Computed values

YSc2N3 (space group I4/mmm), +0.8% biaxial strain in the (001) plane
functional: rev-vdW-DF2
lowest optical phonon at the zone centre (negative if imaginary): 157.2 cm⁻¹

TiRb₂F₆ (space group P3̄m1)
functional: GW (G0W0@PBE)
calculated band gap: 8.83 eV

SnGe2Si (space group Cm), Cm order with 50% unlike pairs
functional: GGA-PBE
density: 4.699 g/cm³
mean distance to the nearest neighbour: 2.506 Å
lattice constant a: 13.84 Å
lattice constant b: 4.176 Å
lattice constant c: 7.253 Å
β of the conventional cell: 99.91 °

InCdHg₄Sr₂ (space group R3̄m)
functional: GGA-PBE
volume: 27.8 Å³ per atom